Calculated properties

r²SCAN gives Fe48Sn15As (Fmm2, no. 42) an E_form of 0.06 eV per atom.

r²SCAN gives In3Al8BiP12 (P1, no. 1) a ρ_calc of 3.51 g/cm³, a signed distance to the hull of all other phases (positive above) of 60 meV/atom and a cohesion energy of 3.82 eV per atom.

r²SCAN gives the (001) surface of Fe15GaGe4 (P4/mmm, no. 123) a surface energy per unit area of 2.08 J m⁻².

Boltzmann equation in r²SCAN predicts that RuSi2 (Cmce, no. 64) (temperature: 300) has a directionally averaged lattice thermal conductivity κ_L at 300 K from the r2SCAN phonon BTE of 19.93 W/m·K, a 300 K lattice thermal conductivity (LTC) in the lowest-κ direction from r2SCAN Boltzmann transport calculations of 18.79 W/m·K, a ratio of maximum to minimum directional lattice thermal conductivity at 300 K from the Boltzmann transport equation with the r2SCAN functional of 1.14, a r2SCAN BTE mode-averaged phonon linewidth normalized by frequency at 300 K of 0.40 % and a proportion of κ_L due to wave-like phonon tunnelling at 300 K (Boltzmann equation, r2SCAN) of 2.00 %.

r²SCAN predicts that the (101) surface of Cu16MgZn7Ge8S32 (P-42m, no. 111) has a surface energy per unit area of 0.57 J m⁻².

r²SCAN predicts that DyCoCd (Cmcm) has an average energy of a set of vacancies of 1.78 eV.

r²SCAN predicts that CdGa2GeO6 (R3, no. 146) has a theoretical band-gap energy of 2.45 eV.

HSE06 predicts that Ca8Zn4Ge5Si3O28 (P1, no. 1) has a theoretical minimum vertical gap between the valence and conduction bands of 5.41 eV.